| Crystal | Symmetry | Functional | Formation energy from the elements [eV/atom] |
|---|---|---|---|
| Pb2HgSnS4 | Pmm2 | PET-MAD-S 1.6 (machine-learned potential) | -0.47 |
| CaAg2La | Fm-3m, #225 | DFT-PBEsol | -0.29 |
| Sr2LaNi | P4mm | DFT-r2SCAN | 0.02 |
| TiP2S6 | R3 | PET-OMAD-S+D3(BJ) (machine-learned potential) | -0.68 |